Computed values

compound, space group, system, theory, remark, result
low-density non-crystalline InGaZnO4 (mass density 4.75 g/cm³), -, "O atom (neighbours Ga at 1.87 Å (which has 4 O), In at 2.09 Å (6 O), In at 2.12 Å (5 O)), melt-quench model no. 5, without defects, 1 eV smearing, energy calibration from the experimental ZnO peak position", r2SCAN with a full core hole, not checked against measurements; a learned potential made the glass, peak cross-section of the O K-edge absorption (1st of 3 peaks) 0.81 Mb; peak cross-section of the O K-edge absorption (2nd of 3 peaks) 0.83 Mb; peak cross-section of the O K-edge absorption (3rd of 3 peaks) 0.94 Mb
monoclinic HfO2, P21/c, "S on O's site next to S on O's site, charge +1, spin 1/2, on the O site with 3 Hf at a mean 2.08 Å and the O site with 3 Hf at a mean 2.08 Å, about C1 symmetry, nucleus: O with 3 Hf at 2.08 to 2.12 Å, 2.6 Å from the atom with the most spin", HSE06 hybrid DFT, this charge is never the stable one, net p spin on the atom (in its PAW sphere) 0.032 electrons
argutite (germanium dioxide), -, "H_i-Si_Ge pair, charge +1, Cs symmetry, atom: the defect's H, with 1 O as neighbours", r2SCAN meta-GGA, -, distance H···O (to the nearest acceptor that the O-H faces) 1.94 Å; distance O···O (to the nearest acceptor that the O-H faces) 2.92 Å; angle O-H···O (to the nearest acceptor that the O-H faces) 172 degrees
"the aqueous oxidation of the Si-Ge bond of SiH2-Ge on an edge of a ten-atom cage cut from silicon and capped with H, as on a (100) face, with Si elsewhere (a cluster model of SiGe) by H2O2", -, "3 further explicit waters, etchant at 1 mol/L, multistep oxidation", LC-ωPBE-D3(BJ)/SMD//B3LYP-D4, this method missed its lab check; ωB97M-V's barriers for Ge and SiGe are far above those from measured etch rates, "Gibbs energy barrier at 25 °C (largest rise from the reactants or any minimum reached first) 130.1 kJ/mol; log10 of the Eyring rate per bond in s⁻¹ (25 °C, 1 mol/L of etchant) -10.0"
alpha-alumina, -, "V_Al-C_Al pair, C3 geometry, q = +3", HSE06 at r2SCAN's lattice, the ground state's spin is unsure, mean distance from C to 3 O neighbours (for the defect's C) 1.285 Å
HfB2, P6/mmm, "Cr migration by the vacancy mechanism, on Hf's site, paired with a vacancy of Hf", r2SCAN meta-GGA, not checked against measurements; may not be converged with the cell's size, solute-vacancy binding energy (positive if they attract) 0.12 eV
"substrate-free Hf0.5Zr0.5O2 film 6 cation layers thick, cut parallel to the (-111) plane of the monoclinic P21/c crystal", -, "Hf and Zr in alternate planes, 2×1 cell, bare, doped with 1 Si for Hf per 88 Å² cell, dopants in the second cation layer", r2SCAN on r2SCAN+rVV10 geometries, not checked against measurements, solution energy (taking up α-cristobalite and giving off monoclinic HfO2) 2.223 eV per Si; change on doping in the vacuum-level step (face near the dopants minus far face) -0.17 eV
bixbyite In2O3, Ia-3, "Ba on In's site, S6-symmetric In site, charge -1", HSE06 hybrid DFT, "rough, as an atom is too loosely held to be harmonic", on-site force constant of Ba (softest direction) 4.5 eV/Å²; on-site force constant of Ba (intermediate direction) 14.3 eV/Å²; on-site force constant of Ba (stiffest direction) 14.3 eV/Å²
GaN with SiO2 films on its polar faces, -, Si atom (bonded to 3 O at 1.62 to 1.65 Å and 1 Ga at 2.49 Å; 2.9 Å from the defect's centre; 1.7 Å into the amorphous SiO2 from the interface at the Ga face (0001) of GaN) at an O vacancy with added H (charge -1; 0.9 Å into the amorphous SiO2 from the interface at the Ga face (0001) of GaN) in a stack, HSE06 ΔSCF, atoms' shifts narrowly missed their lab check; one small model of the interface; atoms move off their sites; the frozen core made Si's shifts 12% too large in test molecules, core-level Si 2p binding-energy shift (relative to the same atom without the defect) -1.36 eV
gas-phase ion-pair formation e⁻ + InCl2(hfac) → InCl2⁺ + hfac⁻ + e⁻, -, hfac: hexafluoroacetylacetonato, r2SCAN-D4//ωB97X-D3(BJ), not checked against measurements, thermochemical threshold energy at 0 K 7.90 eV
α-cristobalite SiO2(101) surface with 4.9 OCH3 groups per nm², -, "surface O atom (bonded to Si, and to C of the adsorbate; 1.3 Å below the adsorbate-free surface's top heavy atom) beside reacted CO (turned into C2H3O (with CH3 from the slab, on O)), adsorbed at a surface density of 0.61 × 10¹⁴ per cm²", r2SCAN ΔSCF on r2SCAN+rVV10 geometries, "its lab check passed, but had no case like this; other products may be lower", "core-level O 1s binding energy (from the vacuum level of the adsorbate-free surface, calibrated to one measured line) 537.57 eV; core-level O 1s binding-energy shift (relative to the substrate's own line) 0.72 eV; initial-state part of the O 1s shift (relative to the substrate's own line) 0.72 eV; final-state (screening) part of the O 1s shift (relative to the substrate's own line) 0.00 eV"
amorphous In-Ga-Zn oxide (In:Ga:Zn = 5:1:6), -, "O atom (bonded to 1 In and 2 Zn; 3.64 Å from the defect) at interstitial H (charge -1; as a hydroxyl; nearest metals Zn at 2.5 Å, Zn at 2.6 Å, Ga at 2.6 Å, Zn at 2.7 Å and Zn at 3.0 Å)", r2SCAN meta-GGA, "such values missed their lab check; a learned potential made the glass; it may ionize in a larger cell; metals trap two of the electrons, and in HSE06 such forms are almost never as stable as charge +1; includes a lasting rearrangement of the glass", quadrupole coupling C_Q of ¹⁷O 3.92 MHz; field-gradient asymmetry η 0.56
the aqueous oxidation of the Si-Si bond of SiH2(NH2)-SiH3 (a cluster model of silicon-rich nitride) by HO2⁻, -, "3 further explicit waters, etchant at 1 mol/L, multistep oxidation", ωB97M-V/SMD//B3LYP-D4, this method missed its lab check, "Gibbs energy of the reactant complex relative to the separated reactants (25 °C) 15.7 kJ/mol; Gibbs energy of the first transition state relative to the separated reactants (Si-O forms, 25 °C) 30.0 kJ/mol; Gibbs energy of the first intermediate relative to the separated reactants (with the bond whole, 25 °C) 19.4 kJ/mol; Gibbs energy of the second transition state relative to the separated reactants (Si-O forms and Si-O breaks, 25 °C) 39.0 kJ/mol; Gibbs energy of the second intermediate relative to the separated reactants (adduct, 25 °C) 6.9 kJ/mol; Gibbs energy of the third transition state relative to the separated reactants (Si-O forms, Si-Si breaks and O-O breaks, 25 °C) 36.4 kJ/mol"
GaCl2(H2O)-OGa(OH)2(H2O) cluster model of Ga2O3 at the first transition state of gallium–oxygen bond scission by HF2⁻ in water, -, "3 further explicit waters, etchant at 1 mol/L, a path on which the metal first binds the new group; at this point: Ga-F forms", ωB97M-V/SMD//B3LYP-D4, -, Ga-O Wiberg bond order (bond to the leaving group) 0.53; intrinsic atomic orbital charge on the central Ga 1.05 e; intrinsic atomic orbital charge on the leaving O -0.83 e; Ga-F Wiberg bond order (forming bond) 0.15
CHN(CH)CHCHN adsorbed on CoSi2(110) exposing both Co and Si atoms, -, -, rev-vdW-DF2, this method missed its lab check, "formation energy (against CH4(g), NH3(g) and H2(g)) 5.37 eV"
CH3OH* → CH3O* + H* on Ru(0001) precovered with 2.9 CH2CHCH2/nm², -, in-plane cell area 1.02 nm², harmonic transition-state theory on r2SCAN+rVV10//rev-vdW-DF2, the same calculation in rev-vdW-DF2 missed its lab check on clean surfaces' barriers; any barrier to entering the layer is left out, "log10 of the reaction probability per collision from the gas (300 °C, if the layer doesn't block it) -1.3"